Computed values

Task: estimate the vdW-DF result for YInGa2N4 [No. 47] (under 5 GPa).
Answer: volume per atom 12.5 Å³ per atom

Task: estimate the GGA-PBE result for In2GaPSb2 [No. 44].
Answer: volume per atom 30.6 Å³ per atom